DFT results

At the PBE0-D3(BJ) level, gaseous [MoH5]2 shows a shortest Mo-H distance, centre to ligand of 1.676 Å, a d_max(Mo-H), center to ligand of 2.155 Å, a partial charge on the central Mo from IAO population analysis of 0.61 e, a QTAIM charge on the central Mo of 1.31 e and a spacing between the two central atoms of 2.362 Å.
At the ωB97X-D3(BJ) level, gaseous MoH6 (name: molybdenum hexahydride) shows a shortest central atom–ligand distance d(Mo–H) of 1.626 Å, a center-to-ligand d_max(Mo–H) of 1.683 Å, a smallest H–Mo–H bond angle of 61 ° and a θ_max(H–Mo–H) of 117 °.